Simulation summary

Calculations on AgHfPt₆ (Amm2, orthorhombic) with r2SCAN yield a volumetric mass density of 19.05 g cm⁻³, an average nearest-neighbor distance of 2.786 Å, a cell length a of 7.951 Å, a b-axis lattice constant of 5.652 Å and a lattice parameter c of 16.95 Å.
Calculations on CoIrSi (P4/nmm, tetragonal) with PBEsol yield a volumetric mass density of 12.76 g cm⁻³, an average nearest-neighbor distance of 2.307 Å, a cell length a of 3.530 Å, a lattice parameter c of 5.830 Å and an average distance from the Ir site to its 9 nearest neighbors of 2.594 Å.
Calculations on In4CuO7 (C2/m) (at 8 GPa) with r2SCAN yield a volumetric mass density of 7.696 g cm⁻³, an average nearest-neighbor distance of 2.029 Å, a smallest first-neighbour distance of indium of 2.084 Å, a distance from indium to the furthest atom in its first coordination sphere of 2.551 Å and a (V − V_0)/V_0 of -16.06 %.
With PBEsol, we obtain for LaTa2Fe3 (P4/mmm) (spins alternating (100) planes) a volumetric mass density of 11.86 g cm⁻³ and an average nearest-neighbor distance of 2.611 Å.